## amorphous InGaZnO4, reaction In-O + H2S → In-SH + H-O of one molecule with one In-O bond, at one 2.09 Å bond picked for a low transition state, with the attacked In bonded to 5 O, and the leaving O to 1 Zn and 2 In at angles of 93° and 132° to the bond, in the product
r²SCAN+rVV10 results
remark: a learned potential made the glass; other bonds change too; the molecule falls apart with next to no barrier
In–O distance (attacked atom to leaving atom): 4.12 Å
distance of the molecule's sulfur atom from the attacked indium atom: 2.53 Å
d(S_molecule–H_transferred): 2.48 Å
leaving O–transferred H separation: 0.97 Å